compound & symmetry & case & theory & surface energy [J m⁻²] \\
\hline
NaAg3Ta4O12 & R3c & (10-10) surface & r2SCAN & 1.1 \\
rhombohedral GdRh$_3$ & R-3m & (10-11)-oriented surface & r2SCAN & 1.9 \\
cubic TiIr$_4$Zn$_3$ & Im-3m & (110)-oriented surface & r2SCAN & 2.2 \\
monoclinic PdSe$_2$O$_5$ & C2/c & (100)-oriented surface & r2SCAN+rVV10 & 0.2 \\
Al2Se3 & Cmc21 & (310) surface & r2SCAN & 0.4 \\
cubic GdNi$_7$O$_{12}$ & Im-3 & (301)-oriented surface & r2SCAN & 1.8 \\
cubic AlRhF$_6$ & Fm-3m & (331)-oriented surface & r2SCAN & 0.9 \\
Zn17Hf18N36 & P3m1 & (01-11) surface & r2SCAN & 1.2 \\